a-SiO₂ with CH₃ bonded to surface Si at 4.1 groups/nm², C atom (in C2H4O2; bonded to 2 O and C, and to C of the surface) of reacted acetic acid (turned into C3H7O2 (with CH3 from the slab, on Si)), at a coverage of 0.69/nm² by r2SCAN on r2SCAN+rVV10 geometries (remark: one small patch, and a learned potential made the glass; other products may be lower) => ground-state Bader charge of C 1.03 e, Bader charge of C with the core hole (hole charge included) -0.06 e, increase in the adsorbate's Bader electron population with the core hole (an overestimate of the charge transfer) 0.65